Computed values

compound; space group; system; method; result
indium gallium zinc oxide; #160; As_Zn, ordered structure, +3 charge state; r2SCAN meta-GGA; "on-site force constant of As along the softest direction 38.1 eV/Å²; intermediate principal on-site spring constant k_mid of arsenic 48.0 eV/Å²; largest eigenvalue of the on-site force-constant matrix of As 48.0 eV/Å²"
beta-gallium oxide; #12; As_O, threefold-coordinated O site (two tetrahedral Ga neighbors), +1 charge state; GGA-PBEsol; "on-site force constant of As along the softest direction 15.1 eV/Å²; intermediate principal on-site spring constant k_mid of arsenic 20.7 eV/Å²; largest eigenvalue of the on-site force-constant matrix of As 24.9 eV/Å²"
w-aluminum nitride; -; As_N, neutral charge state; HSE06 hybrid DFT; "on-site force constant of As along the softest direction 22.3 eV/Å²; intermediate principal on-site spring constant k_mid of arsenic 23.1 eV/Å²; largest eigenvalue of the on-site force-constant matrix of As 23.1 eV/Å²"
rocksalt magnesium oxide; -; As_i, net charge +3 e; r2SCAN meta-GGA; "on-site force constant of As along the softest direction 30.1 eV/Å²; intermediate principal on-site spring constant k_mid of arsenic 30.1 eV/Å²; largest eigenvalue of the on-site force-constant matrix of As 42.5 eV/Å²"
3C-silicon carbide; #216; As_C, net charge +1 e; r2SCAN meta-GGA; As self-force constant (same in all directions) 26.9 eV/Å²